crystal	method	remark	n-type Schottky barrier height [eV]	p-type Schottky barrier height [eV]
R-3m Bi(0001) on P63/mmc WSe2(0001)	r2SCAN+rVV10 with HSE06 band edges	this method failed a lab check: a barrier's change between two metals on one substrate	0.28	1.14
HfS2 (0001) covered by Mo3Ga (111)	r2SCAN+rVV10 with HSE06 band edges	this method failed a lab check: a barrier's change between two metals on one substrate	0.24	1.61